Relaxed structures from a DFT study of a neutral Pb atom on Ge's site in clean Ge(001)-2×1, strained by −3.0% in its plane

They can include metastable forms and reference structures, such as a clean host or a free molecule. Learned potentials proposed many of the starting structures, and made any amorphous part.

A slab (Ge111H16Pb), relaxed in r2SCAN+rVV10 with the first 32 atoms held:
128
Lattice="10.975 0 0 0 10.975 0 0 0 32.5" pbc="T T F"
H 3.304 0.56 6
H 8.791 0.56 6
H 4.928 2.184 6
H 10.415 2.184 6
H 0.56 3.304 6
H 6.047 3.304 6
H 2.184 4.928 6
H 7.671 4.928 6
H 3.304 6.047 6
H 8.791 6.047 6
H 4.928 7.671 6
H 10.415 7.671 6
H 0.56 8.791 6
H 6.047 8.791 6
H 2.184 10.415 6
H 7.671 10.415 6
Ge 4.116 1.372 7.026
Ge 9.603 1.372 7.026
Ge 1.372 4.116 7.026
Ge 6.859 4.116 7.026
Ge 4.116 6.859 7.026
Ge 9.603 6.859 7.026
Ge 1.372 9.603 7.026
Ge 6.859 9.603 7.026
Ge 0 0 8.47
Ge 5.487 0 8.47
Ge 2.744 2.744 8.47
Ge 8.231 2.744 8.47
Ge 0 5.487 8.47
Ge 5.487 5.487 8.47
Ge 2.744 8.231 8.47
Ge 8.231 8.231 8.47
Ge 1.372 1.371 9.903
Ge 6.859 1.372 9.911
Ge 4.117 4.115 9.911
Ge 9.603 4.115 9.903
Ge 1.371 6.859 9.911
Ge 6.859 6.86 9.903
Ge 4.115 9.604 9.903
Ge 9.604 9.603 9.911
Ge 2.743 0 11.342
Ge 0 2.743 11.34
Ge 8.231 5.488 11.34
Ge 5.487 8.233 11.34
Ge 8.231 0 11.354
Ge 5.488 2.744 11.358
Ge 2.744 5.487 11.354
Ge 0 8.231 11.358
Ge 4.108 1.367 12.793
Ge 9.61 1.377 12.789
Ge 1.367 4.108 12.789
Ge 6.867 4.123 12.793
Ge 4.121 6.866 12.788
Ge 9.596 6.852 12.792
Ge 1.379 9.608 12.794
Ge 6.853 9.598 12.79
Ge 0.006 0.006 14.234
Ge 2.729 2.733 14.237
Ge 8.249 2.758 14.233
Ge 5.492 5.496 14.232
Ge 10.97 5.478 14.232
Ge 2.76 8.242 14.237
Ge 8.214 8.217 14.233
Ge 5.481 10.969 14.234
Ge 6.862 1.382 15.646
Ge 9.597 9.597 15.646
Ge 1.365 1.368 15.706
Ge 4.108 4.119 15.651
Ge 9.615 4.116 15.707
Ge 1.377 6.857 15.65
Ge 6.849 6.857 15.707
Ge 4.124 9.605 15.707
Ge 8.228 0.001 17.074
Ge 5.487 2.752 17.079
Ge 2.742 5.488 17.096
Ge 0 8.226 17.076
Ge 2.745 -0.001 17.155
Ge 0.005 2.742 17.172
Ge 8.232 5.486 17.151
Ge 5.485 8.231 17.172
Ge 9.574 1.332 18.564
Ge 4.143 1.406 18.554
Ge 1.41 4.133 18.586
Ge 6.836 4.093 18.562
Ge 4.079 6.839 18.585
Ge 9.629 6.882 18.557
Ge 1.347 9.567 18.554
Ge 6.888 9.641 18.567
Ge 5.503 0.038 20.004
Ge 8.151 2.664 20.005
Ge 2.823 2.788 20.036
Ge 0.016 5.513 20.009
Ge 5.471 5.463 20.014
Ge 2.668 8.184 20.035
Ge 8.316 8.309 20.003
Ge 10.956 10.933 20
Ge 1.394 1.359 21.339
Ge 9.626 4.019 21.303
Ge 6.825 6.974 21.304
Ge 4.076 9.627 21.346
Ge 6.829 1.345 21.579
Ge 4.16 4.139 21.585
Ge 1.333 6.829 21.581
Ge 9.639 9.623 21.58
Ge 0.03 2.715 22.743
Ge 2.729 0.006 22.804
Ge 5.446 8.276 22.752
Ge 2.744 5.483 23.033
Pb 8.219 5.492 23.007
Ge 8.233 10.971 23.042
Ge 5.487 2.73 23.096
Ge 0.009 8.235 23.093
Ge 1.329 4.006 24.343
Ge 4.169 6.954 24.34
Ge 3.897 1.453 24.425
Ge 9.633 1.488 24.366
Ge 1.598 9.503 24.434
Ge 6.846 9.477 24.38
Ge 6.898 3.823 24.794
Ge 9.58 7.13 24.788
Ge 0.761 0.652 25.216
Ge 4.742 10.308 25.22
Ge 10.262 4.905 25.298
Ge 6.214 6.052 25.291
Ge 2.295 2.444 26.068
Ge 3.207 8.516 26.068
Ge 8.793 3.013 26.191
Ge 7.687 7.939 26.189

A slab (Ge111H16Pb), relaxed in r2SCAN+rVV10 with the first 32 atoms held:
128
Lattice="10.975 0 0 0 10.975 0 0 0 32.5" pbc="T T F"
H 3.304 0.56 6
H 8.791 0.56 6
H 4.928 2.184 6
H 10.415 2.184 6
H 0.56 3.304 6
H 6.047 3.304 6
H 2.184 4.928 6
H 7.671 4.928 6
H 3.304 6.047 6
H 8.791 6.047 6
H 4.928 7.671 6
H 10.415 7.671 6
H 0.56 8.791 6
H 6.047 8.791 6
H 2.184 10.415 6
H 7.671 10.415 6
Ge 4.116 1.372 7.026
Ge 9.603 1.372 7.026
Ge 1.372 4.116 7.026
Ge 6.859 4.116 7.026
Ge 4.116 6.859 7.026
Ge 9.603 6.859 7.026
Ge 1.372 9.603 7.026
Ge 6.859 9.603 7.026
Ge 0 0 8.47
Ge 5.487 0 8.47
Ge 2.744 2.744 8.47
Ge 8.231 2.744 8.47
Ge 0 5.487 8.47
Ge 5.487 5.487 8.47
Ge 2.744 8.231 8.47
Ge 8.231 8.231 8.47
Ge 1.373 1.371 9.903
Ge 6.859 1.373 9.911
Ge 4.116 4.115 9.911
Ge 9.603 4.116 9.903
Ge 1.372 6.86 9.911
Ge 6.859 6.859 9.903
Ge 4.115 9.604 9.903
Ge 9.603 9.602 9.911
Ge 2.744 0 11.343
Ge 0.001 2.743 11.34
Ge 8.231 5.488 11.34
Ge 5.486 8.232 11.34
Ge 8.231 0 11.354
Ge 5.488 2.744 11.358
Ge 2.744 5.487 11.354
Ge 0 8.231 11.358
Ge 4.111 1.364 12.794
Ge 9.61 1.377 12.789
Ge 1.367 4.109 12.789
Ge 6.867 4.123 12.793
Ge 4.121 6.866 12.789
Ge 9.596 6.852 12.793
Ge 1.377 9.611 12.794
Ge 6.853 9.597 12.788
Ge 0.011 0.015 14.237
Ge 2.737 2.738 14.234
Ge 8.241 2.748 14.232
Ge 5.502 5.505 14.233
Ge 10.961 5.469 14.233
Ge 2.75 8.237 14.234
Ge 8.222 8.227 14.233
Ge 5.477 10.959 14.237
Ge 4.122 4.121 15.646
Ge 1.363 6.855 15.646
Ge 1.376 1.378 15.706
Ge 6.862 1.366 15.651
Ge 9.603 4.104 15.707
Ge 6.861 6.869 15.707
Ge 4.113 9.595 15.707
Ge 9.6 9.61 15.651
Ge 8.231 0.001 17.096
Ge 5.493 2.744 17.076
Ge 2.743 5.489 17.075
Ge 10.967 8.231 17.077
Ge 2.744 -0.001 17.155
Ge 0.002 2.739 17.172
Ge 8.232 5.487 17.151
Ge 5.488 8.234 17.172
Ge 9.585 1.334 18.586
Ge 4.151 1.398 18.554
Ge 1.411 4.144 18.566
Ge 6.836 4.09 18.557
Ge 4.078 6.831 18.568
Ge 9.626 6.883 18.56
Ge 1.338 9.575 18.553
Ge 6.879 9.64 18.585
Ge 5.534 0.077 20.035
Ge 8.206 2.728 20.01
Ge 2.785 2.761 20.003
Ge 5.41 5.403 20.004
Ge 0.079 5.569 20.005
Ge 2.705 8.216 20.005
Ge 8.256 8.247 20.012
Ge 10.931 10.895 20.035
Ge 1.385 1.345 21.341
Ge 9.702 4.09 21.304
Ge 6.748 6.894 21.303
Ge 4.095 9.64 21.346
Ge 6.888 1.413 21.581
Ge 4.094 4.081 21.581
Ge 1.398 6.89 21.581
Ge 9.579 9.557 21.583
Ge 0.032 2.712 22.745
Ge 2.739 0.008 22.807
Ge 5.445 8.27 22.753
Ge 2.747 5.485 23.043
Pb 8.226 5.494 23.009
Ge 8.234 10.974 23.029
Ge 5.483 2.738 23.095
Ge 0.011 8.231 23.097
Ge 9.708 1.413 24.341
Ge 6.765 9.553 24.34
Ge 4.215 1.149 24.433
Ge 1.256 4.088 24.37
Ge 4.239 6.872 24.381
Ge 1.285 9.82 24.429
Ge 6.583 4.144 24.791
Ge 9.893 6.819 24.793
Ge 2.089 1.982 25.212
Ge 3.411 8.981 25.212
Ge 8.812 3.461 25.288
Ge 7.664 7.506 25.289
Ge 0.296 0.45 26.067
Ge 5.202 10.514 26.066
Ge 10.702 4.922 26.19
Ge 5.777 6.039 26.192

A slab (Ge111H16Pb), relaxed in r2SCAN+rVV10 with the first 32 atoms held:
128
Lattice="10.975 0 0 0 10.975 0 0 0 32.5" pbc="T T F"
H 3.304 0.56 6
H 8.791 0.56 6
H 4.928 2.184 6
H 10.415 2.184 6
H 0.56 3.304 6
H 6.047 3.304 6
H 2.184 4.928 6
H 7.671 4.928 6
H 3.304 6.047 6
H 8.791 6.047 6
H 4.928 7.671 6
H 10.415 7.671 6
H 0.56 8.791 6
H 6.047 8.791 6
H 2.184 10.415 6
H 7.671 10.415 6
Ge 4.116 1.372 7.026
Ge 9.603 1.372 7.026
Ge 1.372 4.116 7.026
Ge 6.859 4.116 7.026
Ge 4.116 6.859 7.026
Ge 9.603 6.859 7.026
Ge 1.372 9.603 7.026
Ge 6.859 9.603 7.026
Ge 0 0 8.47
Ge 5.487 0 8.47
Ge 2.744 2.744 8.47
Ge 8.231 2.744 8.47
Ge 0 5.487 8.47
Ge 5.487 5.487 8.47
Ge 2.744 8.231 8.47
Ge 8.231 8.231 8.47
Ge 1.372 1.372 9.905
Ge 6.859 1.372 9.911
Ge 4.116 4.116 9.904
Ge 9.603 4.116 9.906
Ge 1.372 6.859 9.911
Ge 6.86 6.86 9.905
Ge 4.115 9.603 9.906
Ge 9.603 9.603 9.908
Ge 2.742 0 11.345
Ge 0 2.743 11.345
Ge 5.484 2.747 11.35
Ge 8.231 5.488 11.345
Ge 5.489 8.232 11.345
Ge 2.748 5.484 11.35
Ge 10.974 8.232 11.353
Ge 8.233 10.974 11.354
Ge 4.109 1.374 12.788
Ge 9.608 1.374 12.793
Ge 1.375 4.109 12.789
Ge 6.858 4.121 12.789
Ge 4.122 6.859 12.789
Ge 9.598 6.857 12.792
Ge 1.373 9.607 12.794
Ge 6.858 9.598 12.793
Ge 0.002 0.003 14.241
Ge 5.486 0.006 14.225
Ge 2.731 2.73 14.243
Ge 8.233 2.752 14.228
Ge 0.006 5.486 14.225
Ge 5.493 5.494 14.241
Ge 2.752 8.233 14.228
Ge 8.222 8.221 14.242
Ge 1.366 1.363 15.711
Ge 6.862 1.376 15.663
Ge 4.111 4.113 15.662
Ge 9.611 4.119 15.671
Ge 1.373 6.864 15.663
Ge 6.859 6.856 15.71
Ge 4.121 9.609 15.671
Ge 9.599 9.6 15.671
Ge 8.225 0 17.107
Ge 5.487 2.746 17.1
Ge 10.949 2.743 17.141
Ge 2.739 5.486 17.099
Ge 8.262 5.485 17.139
Ge 0.002 8.232 17.108
Ge 5.487 8.259 17.137
Ge 2.747 10.947 17.142
Ge 4.139 1.362 18.549
Ge 6.882 4.086 18.547
Ge 4.088 6.875 18.54
Ge 9.575 1.35 18.584
Ge 1.362 4.132 18.551
Ge 9.628 6.882 18.587
Ge 1.357 9.573 18.59
Ge 6.882 9.622 18.59
Ge 2.716 2.713 19.939
Ge 5.565 5.565 19.902
Ge 5.503 0.019 20.033
Ge 0.019 5.502 20.032
Ge 2.697 8.17 20.049
Ge 8.297 8.294 20.048
Ge 10.945 10.945 20.027
Ge 8.179 2.688 20.05
Ge 1.356 1.376 21.383
Ge 9.579 4.109 21.391
Ge 6.883 6.902 21.389
Ge 4.092 9.596 21.39
Ge 6.856 1.32 21.591
Pb 4.162 4.154 21.609
Ge 1.33 6.845 21.59
Ge 9.634 9.625 21.581
Ge 2.733 0.011 22.817
Ge 0.004 2.769 22.821
Ge 8.206 5.479 22.823
Ge 5.472 8.241 22.826
Ge 10.969 8.236 23.063
Ge 8.251 10.958 23.066
Ge 5.592 2.631 23.202
Ge 2.642 5.583 23.207
Ge 9.581 1.517 24.433
Ge 9.47 6.864 24.424
Ge 6.926 9.433 24.445
Ge 1.537 9.539 24.444
Ge 3.986 1.346 24.471
Ge 1.409 3.949 24.494
Ge 7.058 4.047 24.504
Ge 4.088 7.036 24.493
Ge 0.713 0.676 25.251
Ge 10.276 4.759 25.306
Ge 6.201 6.164 25.277
Ge 4.809 10.22 25.303
Ge 2.39 2.331 26.127
Ge 7.887 7.83 26.096
Ge 8.638 3.081 26.155
Ge 3.115 8.6 26.157

A slab (Ge111H16Pb), relaxed in r2SCAN+rVV10 with the first 32 atoms held:
128
Lattice="10.975 0 0 0 10.975 0 0 0 32.5" pbc="T T F"
H 3.304 0.56 6
H 8.791 0.56 6
H 4.928 2.184 6
H 10.415 2.184 6
H 0.56 3.304 6
H 6.047 3.304 6
H 2.184 4.928 6
H 7.671 4.928 6
H 3.304 6.047 6
H 8.791 6.047 6
H 4.928 7.671 6
H 10.415 7.671 6
H 0.56 8.791 6
H 6.047 8.791 6
H 2.184 10.415 6
H 7.671 10.415 6
Ge 4.116 1.372 7.026
Ge 9.603 1.372 7.026
Ge 1.372 4.116 7.026
Ge 6.859 4.116 7.026
Ge 4.116 6.859 7.026
Ge 9.603 6.859 7.026
Ge 1.372 9.603 7.026
Ge 6.859 9.603 7.026
Ge 0 0 8.47
Ge 5.487 0 8.47
Ge 2.744 2.744 8.47
Ge 8.231 2.744 8.47
Ge 0 5.487 8.47
Ge 5.487 5.487 8.47
Ge 2.744 8.231 8.47
Ge 8.231 8.231 8.47
Ge 1.371 1.372 9.905
Ge 6.86 1.372 9.911
Ge 4.115 4.115 9.904
Ge 9.603 4.116 9.906
Ge 1.372 6.859 9.911
Ge 6.859 6.86 9.905
Ge 4.116 9.603 9.906
Ge 9.603 9.603 9.908
Ge 2.743 0.001 11.345
Ge -0.001 2.743 11.345
Ge 5.484 2.747 11.35
Ge 2.747 5.484 11.35
Ge 8.232 5.49 11.345
Ge 5.488 8.231 11.345
Ge 10.974 8.233 11.354
Ge 8.232 10.973 11.354
Ge 4.111 1.373 12.79
Ge 9.607 1.373 12.794
Ge 1.372 4.109 12.789
Ge 6.858 4.123 12.788
Ge 4.122 6.857 12.789
Ge 9.6 6.858 12.794
Ge 1.374 9.608 12.792
Ge 6.857 9.598 12.793
Ge 0.01 0.009 14.243
Ge 2.737 2.738 14.241
Ge 8.225 2.746 14.225
Ge 5.501 5.5 14.243
Ge 10.974 5.479 14.229
Ge 2.745 8.226 14.225
Ge 8.228 8.229 14.242
Ge 5.48 10.973 14.229
Ge 1.376 1.372 15.71
Ge 6.855 1.37 15.663
Ge 4.117 4.121 15.663
Ge 9.598 4.109 15.671
Ge 1.367 6.859 15.663
Ge 6.869 6.865 15.711
Ge 4.114 9.594 15.671
Ge 9.604 9.609 15.671
Ge 8.231 0.009 17.109
Ge 5.483 2.744 17.1
Ge 10.949 2.743 17.138
Ge 2.746 5.495 17.1
Ge 8.26 5.483 17.142
Ge 10.971 8.229 17.108
Ge 5.49 8.256 17.142
Ge 2.747 10.943 17.138
Ge 4.145 1.347 18.548
Ge 1.358 4.143 18.54
Ge 6.87 4.09 18.547
Ge 9.587 1.349 18.593
Ge 4.102 6.869 18.554
Ge 9.633 6.872 18.591
Ge 1.349 9.576 18.585
Ge 6.883 9.631 18.584
Ge 2.666 2.667 19.903
Ge 5.522 5.512 19.94
Ge 8.211 2.73 20.035
Ge 2.729 8.213 20.033
Ge 8.261 8.261 20.028
Ge 10.916 10.905 20.049
Ge 5.544 0.051 20.051
Ge 0.062 5.533 20.05
Ge 1.323 1.354 21.39
Ge 9.602 4.148 21.392
Ge 6.848 6.881 21.384
Ge 4.115 9.636 21.392
Ge 6.914 1.372 21.591
Pb 4.081 4.066 21.61
Ge 1.388 6.898 21.59
Ge 9.585 9.568 21.582
Ge 2.749 0.039 22.828
Ge 10.952 2.762 22.825
Ge 8.217 5.511 22.824
Ge 5.448 8.23 22.821
Ge 0 8.234 23.066
Ge 8.252 10.951 23.065
Ge 5.605 2.636 23.204
Ge 2.651 5.585 23.206
Ge 9.778 1.294 24.447
Ge 6.729 9.602 24.423
Ge 1.379 9.73 24.423
Ge 4.208 1.159 24.515
Ge 1.209 4.12 24.482
Ge 6.897 4.239 24.471
Ge 9.692 6.682 24.455
Ge 4.288 6.809 24.497
Ge 7.574 7.499 25.249
Ge 2.086 2.011 25.276
Ge 8.997 3.412 25.304
Ge 3.483 8.919 25.304
Ge 0.41 0.335 26.096
Ge 5.91 5.832 26.128
Ge 10.629 5.093 26.158
Ge 5.172 10.544 26.156

A slab (Ge111H16Pb), relaxed in r2SCAN+rVV10 with the first 32 atoms held:
128
Lattice="10.975 0 0 0 10.975 0 0 0 32.5" pbc="T T F"
H 3.304 0.56 6
H 8.791 0.56 6
H 4.928 2.184 6
H 10.415 2.184 6
H 0.56 3.304 6
H 6.047 3.304 6
H 2.184 4.928 6
H 7.671 4.928 6
H 3.304 6.047 6
H 8.791 6.047 6
H 4.928 7.671 6
H 10.415 7.671 6
H 0.56 8.791 6
H 6.047 8.791 6
H 2.184 10.415 6
H 7.671 10.415 6
Ge 4.116 1.372 7.026
Ge 9.603 1.372 7.026
Ge 1.372 4.116 7.026
Ge 6.859 4.116 7.026
Ge 4.116 6.859 7.026
Ge 9.603 6.859 7.026
Ge 1.372 9.603 7.026
Ge 6.859 9.603 7.026
Ge 0 0 8.47
Ge 5.487 0 8.47
Ge 2.744 2.744 8.47
Ge 8.231 2.744 8.47
Ge 0 5.487 8.47
Ge 5.487 5.487 8.47
Ge 2.744 8.231 8.47
Ge 8.231 8.231 8.47
Ge 1.371 1.373 9.902
Ge 6.86 1.371 9.911
Ge 4.117 4.114 9.911
Ge 9.602 4.117 9.905
Ge 1.372 6.858 9.911
Ge 6.858 6.861 9.9
Ge 4.114 9.604 9.905
Ge 9.604 9.602 9.911
Ge 2.739 0.001 11.342
Ge 0.001 2.745 11.341
Ge 8.226 5.491 11.34
Ge 5.491 8.232 11.34
Ge 8.233 -0.001 11.356
Ge 5.488 2.742 11.357
Ge 2.744 5.486 11.356
Ge 0.001 8.23 11.357
Ge 4.107 1.365 12.791
Ge 9.611 1.378 12.79
Ge 1.368 4.108 12.794
Ge 6.861 4.125 12.791
Ge 4.127 6.863 12.787
Ge 9.593 6.855 12.788
Ge 1.377 9.608 12.795
Ge 6.857 9.596 12.792
Ge 0.002 0.006 14.238
Ge 2.732 2.729 14.241
Ge 8.248 2.765 14.229
Ge 5.486 5.489 14.242
Ge 10.962 5.481 14.229
Ge 2.768 8.244 14.228
Ge 8.221 8.219 14.24
Ge 5.48 10.967 14.231
Ge 6.852 1.394 15.634
Ge 1.373 6.869 15.631
Ge 1.373 1.359 15.708
Ge 4.099 4.116 15.669
Ge 9.614 4.115 15.708
Ge 6.859 6.847 15.704
Ge 4.131 9.598 15.708
Ge 9.59 9.61 15.663
Ge 8.204 0.025 17.076
Ge 5.486 2.746 17.094
Ge 2.704 5.488 17.089
Ge 0.019 8.243 17.073
Ge 0.006 2.735 17.165
Ge 8.233 5.48 17.163
Ge 5.496 8.216 17.168
Ge 2.755 10.965 17.161
Ge 9.661 6.879 18.537
Ge 9.569 1.346 18.564
Ge 4.146 1.387 18.573
Ge 1.389 4.126 18.597
Ge 6.845 4.077 18.58
Ge 4.071 6.821 18.555
Ge 1.365 9.57 18.578
Ge 6.882 9.642 18.563
Ge 8.41 8.381 19.942
Ge 5.492 0.005 20.038
Ge 8.178 2.672 20.044
Ge 2.808 2.778 20.038
Ge 5.402 5.412 19.983
Ge 10.969 5.503 20.032
Ge 2.69 8.15 20.037
Ge 10.969 10.972 19.999
Ge 1.319 1.447 21.351
Ge 9.516 4.146 21.394
Ge 3.994 9.652 21.385
Pb 6.829 7.022 21.497
Ge 6.853 1.307 21.577
Ge 4.16 4.088 21.582
Ge 1.364 6.791 21.572
Ge 9.702 9.63 21.567
Ge 2.608 0.055 22.809
Ge 10.943 2.818 22.792
Ge 2.774 5.448 23.047
Ge 8.228 5.392 23.04
Ge 8.276 10.94 23.044
Ge 5.527 2.695 23.068
Ge 0.032 8.184 23.055
Ge 5.265 8.493 23.071
Ge 4.016 1.284 24.348
Ge 9.665 1.464 24.37
Ge 1.505 3.886 24.422
Ge 9.584 6.814 24.511
Ge 4.108 6.896 24.486
Ge 1.586 9.427 24.465
Ge 7.055 3.852 24.608
Ge 7.073 9.454 24.584
Ge 0.794 0.593 25.188
Ge 6.256 6.041 25.205
Ge 10.401 4.704 25.316
Ge 4.916 10.204 25.265
Ge 2.464 2.255 26.064
Ge 7.908 7.7 26.122
Ge 8.771 2.944 26.191
Ge 3.192 8.532 26.173

A slab (Ge111H16Pb), relaxed in r2SCAN+rVV10 with the first 32 atoms held:
128
Lattice="10.975 0 0 0 10.975 0 0 0 32.5" pbc="T T F"
H 3.304 0.56 6
H 8.791 0.56 6
H 4.928 2.184 6
H 10.415 2.184 6
H 0.56 3.304 6
H 6.047 3.304 6
H 2.184 4.928 6
H 7.671 4.928 6
H 3.304 6.047 6
H 8.791 6.047 6
H 4.928 7.671 6
H 10.415 7.671 6
H 0.56 8.791 6
H 6.047 8.791 6
H 2.184 10.415 6
H 7.671 10.415 6
Ge 4.116 1.372 7.026
Ge 9.603 1.372 7.026
Ge 1.372 4.116 7.026
Ge 6.859 4.116 7.026
Ge 4.116 6.859 7.026
Ge 9.603 6.859 7.026
Ge 1.372 9.603 7.026
Ge 6.859 9.603 7.026
Ge 0 0 8.47
Ge 5.487 0 8.47
Ge 2.744 2.744 8.47
Ge 8.231 2.744 8.47
Ge 0 5.487 8.47
Ge 5.487 5.487 8.47
Ge 2.744 8.231 8.47
Ge 8.231 8.231 8.47
Ge 1.371 1.373 9.902
Ge 6.86 1.371 9.911
Ge 4.116 4.114 9.911
Ge 9.602 4.117 9.905
Ge 1.373 6.859 9.911
Ge 6.858 6.86 9.9
Ge 4.115 9.604 9.905
Ge 9.604 9.602 9.911
Ge 2.743 0.004 11.342
Ge -0.001 2.743 11.341
Ge 8.228 5.493 11.34
Ge 5.487 8.228 11.34
Ge 8.233 -0.001 11.356
Ge 5.488 2.743 11.357
Ge 2.744 5.486 11.356
Ge 0.002 8.231 11.357
Ge 4.11 1.367 12.795
Ge 9.611 1.376 12.794
Ge 1.365 4.108 12.79
Ge 6.864 4.126 12.789
Ge 4.123 6.862 12.792
Ge 9.594 6.857 12.791
Ge 1.379 9.612 12.791
Ge 6.856 9.592 12.787
Ge 0.015 0.011 14.241
Ge 2.737 2.741 14.238
Ge 8.238 2.756 14.228
Ge 5.499 5.497 14.241
Ge 10.954 5.471 14.229
Ge 2.752 8.239 14.23
Ge 8.229 8.232 14.242
Ge 5.475 10.951 14.229
Ge 6.852 1.369 15.63
Ge 1.352 6.866 15.633
Ge 1.384 1.371 15.709
Ge 4.109 4.127 15.663
Ge 9.603 4.105 15.708
Ge 6.871 6.859 15.705
Ge 4.121 9.588 15.708
Ge 9.604 9.618 15.669
Ge 8.233 0.038 17.089
Ge 5.477 2.723 17.071
Ge 2.72 5.513 17.076
Ge 0 8.232 17.093
Ge 0.007 2.738 17.165
Ge 8.238 5.485 17.163
Ge 5.501 8.223 17.168
Ge 2.753 10.963 17.161
Ge 6.839 4.056 18.537
Ge 4.151 1.378 18.576
Ge 9.593 1.354 18.598
Ge 1.398 4.15 18.563
Ge 4.076 6.836 18.564
Ge 9.644 6.872 18.578
Ge 1.356 9.572 18.575
Ge 6.897 9.648 18.555
Ge 5.338 5.309 19.941
Ge 5.566 0.051 20.039
Ge 2.749 2.749 19.995
Ge 8.213 2.746 20.033
Ge 0.07 5.54 20.044
Ge 2.736 8.224 20.039
Ge 8.311 8.317 19.98
Ge 10.942 10.912 20.04
Ge 1.302 1.427 21.348
Ge 9.573 4.199 21.393
Ge 4.065 9.721 21.387
Pb 6.703 6.887 21.493
Ge 6.924 1.377 21.573
Ge 4.086 4.017 21.566
Ge 1.432 6.864 21.579
Ge 9.63 9.56 21.581
Ge 2.685 0.132 22.807
Ge 10.903 2.772 22.789
Ge 2.772 5.436 23.045
Ge 8.327 5.484 23.04
Ge 8.268 10.942 23.049
Ge 5.528 2.708 23.055
Ge 0.044 8.191 23.07
Ge 5.225 8.443 23.064
Ge 1.451 9.705 24.348
Ge 9.827 1.247 24.415
Ge 1.274 4.049 24.374
Ge 4.282 1.152 24.46
Ge 6.893 4.134 24.511
Ge 6.818 9.604 24.484
Ge 4.255 6.648 24.578
Ge 9.864 6.66 24.609
Ge 2.144 1.945 25.196
Ge 7.67 7.455 25.202
Ge 9.003 3.322 25.318
Ge 3.504 8.801 25.27
Ge 0.475 0.279 26.064
Ge 6.004 5.807 26.118
Ge 10.768 4.947 26.194
Ge 5.182 10.524 26.169

A slab (Ge111H16Pb), relaxed in r2SCAN+rVV10 with the first 32 atoms held:
128
Lattice="10.975 0 0 0 10.975 0 0 0 32.5" pbc="T T F"
H 3.304 0.56 6
H 8.791 0.56 6
H 4.928 2.184 6
H 10.415 2.184 6
H 0.56 3.304 6
H 6.047 3.304 6
H 2.184 4.928 6
H 7.671 4.928 6
H 3.304 6.047 6
H 8.791 6.047 6
H 4.928 7.671 6
H 10.415 7.671 6
H 0.56 8.791 6
H 6.047 8.791 6
H 2.184 10.415 6
H 7.671 10.415 6
Ge 4.116 1.372 7.026
Ge 9.603 1.372 7.026
Ge 1.372 4.116 7.026
Ge 6.859 4.116 7.026
Ge 4.116 6.859 7.026
Ge 9.603 6.859 7.026
Ge 1.372 9.603 7.026
Ge 6.859 9.603 7.026
Ge 0 0 8.47
Ge 5.487 0 8.47
Ge 2.744 2.744 8.47
Ge 8.231 2.744 8.47
Ge 0 5.487 8.47
Ge 5.487 5.487 8.47
Ge 2.744 8.231 8.47
Ge 8.231 8.231 8.47
Ge 1.371 1.371 9.905
Ge 6.858 1.375 9.909
Ge 4.12 4.114 9.909
Ge 9.598 4.118 9.903
Ge 1.373 6.86 9.911
Ge 6.86 6.856 9.903
Ge 4.113 9.603 9.905
Ge 9.605 9.603 9.911
Ge 8.235 0.009 11.349
Ge 10.966 2.744 11.337
Ge 2.754 5.49 11.349
Ge 8.231 5.489 11.349
Ge 5.486 8.225 11.338
Ge 2.74 10.973 11.348
Ge 5.486 2.741 11.36
Ge 0.001 8.231 11.36
Ge 4.108 1.364 12.799
Ge 9.608 1.379 12.799
Ge 1.368 4.112 12.767
Ge 6.863 4.119 12.797
Ge 4.122 6.865 12.798
Ge 9.601 6.856 12.799
Ge 1.376 9.607 12.804
Ge 6.857 9.599 12.768
Ge 0.001 0.007 14.249
Ge 2.707 2.731 14.223
Ge 8.241 2.757 14.246
Ge 0.022 5.484 14.223
Ge 5.492 5.491 14.244
Ge 8.221 8.243 14.224
Ge 5.484 10.947 14.223
Ge 2.757 8.24 14.25
Ge 6.857 1.35 15.642
Ge 4.072 4.119 15.638
Ge 1.37 1.362 15.719
Ge 9.647 4.116 15.683
Ge 1.373 6.869 15.678
Ge 6.86 6.882 15.684
Ge 4.127 9.6 15.718
Ge 9.593 9.607 15.675
Ge 5.394 2.67 17.014
Ge 8.213 0 17.117
Ge 2.732 5.484 17.12
Ge 8.334 5.578 17.074
Ge 0.017 8.263 17.12
Ge 0.002 2.738 17.179
Ge 5.493 8.222 17.179
Ge 2.741 10.957 17.179
Ge 9.603 1.314 18.589
Ge 4.122 1.375 18.587
Ge 1.394 4.126 18.601
Pb 6.856 4.093 18.639
Ge 4.072 6.851 18.594
Ge 9.656 6.911 18.588
Ge 1.368 9.58 18.613
Ge 6.881 9.614 18.602
Ge 5.503 0.015 20.041
Ge 0.01 5.499 20.038
Ge 10.972 10.951 20.049
Ge 2.806 2.793 20.053
Ge 2.687 8.171 20.064
Ge 8.289 8.279 20.055
Ge 8.295 2.555 20.19
Ge 5.367 5.59 20.183
Ge 1.346 1.441 21.405
Ge 9.579 4.133 21.443
Ge 4.059 9.624 21.405
Ge 6.836 6.977 21.466
Ge 6.849 1.269 21.642
Ge 4.118 4.119 21.635
Ge 1.358 6.8 21.596
Ge 9.648 9.606 21.593
Ge 2.67 0.025 22.827
Ge 8.155 5.502 22.844
Ge 0.016 2.829 22.891
Ge 5.462 8.355 22.913
Ge 5.505 2.71 23.073
Ge 2.739 5.457 23.115
Ge 0.014 8.194 23.07
Ge 8.266 10.919 23.118
Ge 4.022 1.306 24.4
Ge 9.64 1.477 24.429
Ge 9.512 6.791 24.417
Ge 4.132 6.966 24.434
Ge 7.037 3.982 24.475
Ge 1.558 9.474 24.46
Ge 1.529 3.912 24.559
Ge 7.036 9.403 24.579
Ge 0.763 0.619 25.262
Ge 10.354 4.695 25.279
Ge 6.228 6.099 25.257
Ge 4.887 10.193 25.266
Ge 2.479 2.235 26.149
Ge 8.662 3.039 26.122
Ge 7.943 7.702 26.148
Ge 3.178 8.545 26.125
